* cotunnite (PbCl2) in Pnma, on the r2SCAN+rVV10 structure: PBE0 calculated electronic band gap 5.50 eV [measured: band gap = 4.88 eV (orthorhombic, 298 K)]
* CsTe3TmZn in Cmcm, No. 63, on the r2SCAN+rVV10 structure: CAM-B3LYP (remark: 4f levels left out) calculated electronic band gap 4.63 eV